DFT results

SnGeS2Se2 [Pm], 2D sheet, number of layers: 3 / PBE+D3(BJ) / cleaving energy 0.37 J/m2